Task: estimate the r²SCAN result for Y2Zr3O9 [P-1, #2].
Answer: formation energy -3.80 eV/atom

Q: What does r²SCAN give for TiAl5 [P6322, #182]?
A: The formation energy is -0.20 eV/atom.

Q: What does PBEsol give for L10 TaIr?
A: The formation energy is -0.59 eV/atom.

Q: What does HSE06 give for LaMoO3 [Pnma, #62]?
A: The formation energy is -2.67 eV/atom.

Q: What does r²SCAN give for TiPd5Au2 [P4/mmm, #123]?
A: The formation energy is -0.40 eV/atom.

Task: estimate the r²SCAN result for Na16Ga4GeTe12 [I23, #197].
Answer: formation energy -0.88 eV/atom

Task: estimate the r2SCAN+rVV10 result for Ag2MgSiTe4 [I-42m, #121].
Answer: formation energy -0.29 eV/atom

Task: estimate the r²SCAN result for Al5BO5 [P3, #143].
Answer: formation energy -2.33 eV/atom

Task: estimate the r²SCAN result for Hf2TaPt6 [Cmcm, #63].
Answer: formation energy -1.02 eV/atom

Task: estimate the HSE06 result for Zn2GaO2N [Cmc21].
Answer: formation energy -1.21 eV/atom

Q: What does HSE06+D3 give for LiBe5NOF12 [Cm, #8]?
A: The formation energy is -2.87 eV/atom.

Task: estimate the r²SCAN result for Ti2Co3Sn2 [R3m, #160].
Answer: formation energy -0.35 eV/atom